Simulation summary

- S_Al at the metastable Σ5 (310)[001] STGB in θ-CuAl2, substitutional at the most open Al site, one solute per 0.91 nm²: DFT (r2SCAN) (remark: not checked against measurements; the solute relaxes over 1 Å off that site) segregation energy from a substitutional site in bulk CuAl2 (negative if bound) -0.53 eV